First-principles data

formula; system; method; remark; mean displacement of the anion sublattice relative to the cation sublattice [Å]; Z* of an anion averaged over its travel [e]
Ge- and Ce-codoped o-ZrO₂ (Pca2₁), Ge at 3.12% and Ce at 3.12% of the cation sublattice; zero stress, one Zr₃₀GeCeO₆₄ SQS supercell, coherent switching, oxygen moving across the cation planes, Pbcm pathway; r²SCAN+rVV10; -; 0.754; -2.03
Er-substituted polar orthorhombic Hf₀.₅Zr₀.₅O₂ with Er on 6.25% of cation sites and 1.56% of the O sites vacant to compensate it; (111) film, +2% biaxial strain, Hf₁₅Zr₁₅Er₂O₆₃ SQS cell, homogeneous polarization switching via Pbcm with O crossing the cation planes; r²SCAN+rVV10; -; 0.757; -2.02
wurtzite ZnO with germanium substituted on 4.17% of cation sites and a compensating cation-vacancy concentration of 4.17% of cation sites; cell relaxed to zero stress, single Zn₄₄Ge₂O₄₈ SQS, all units switched together via the layered hexagonal phase; r²SCAN+rVV10; -; 1.240; -1.99
boron- and lanthanum-codoped wurtzite AlN, with 12.5% and 12.5% of cation sites occupied, respectively; cell relaxed to zero stress, single Al₃₆B₆La₆N₄₈ SQS, all units switched together via the layered hexagonal phase; r²SCAN+rVV10; -; 1.211; -2.97
Mg- and W-codoped o-Hf₀.₅Zr₀.₅O₂ (Pca2₁), Mg at 3.12% and W at 3.12% of the cation sublattice; at zero stress, one Hf₁₅Zr₁₅MgWO₆₄ SQS realization, spatially uniform switching, roles of polar and spacer layers exchanged; r²SCAN+rVV10; -; 0.561; -1.97
La-doped polar orthorhombic HfO₂ (Pca2₁) with La on 12.5% of cation sites, compensating vacancies on 3.12% of O sites, and the dopants filling adjacent cation planes normal to b in turn; polarization flipped uniformly in a stress-free Hf₂₈La₄O₆₂ cell, Pbcm route with oxygen moving to the other side of the cation planes; r²SCAN+rVV10; includes an atom's hop to another site; 0.706; -2.04
Y-substituted polar orthorhombic HfO₂ with Y on 6.25% of cation sites and 1.56% of the O sites vacant to compensate it; film orientation (111), biaxial strain -3%, one Hf₃₀Y₂O₆₃ SQS, switching path: uniform, polar ↔ spacer layer swap; r²SCAN+rVV10; -; 0.573; -1.96
wurtzite GaN with As on 4.17% of the anion sites; stress-free, Ga48N46As2 cell, uniform polarization reversal through the layered hexagonal structure; r²SCAN+rVV10; -; 1.287; -2.96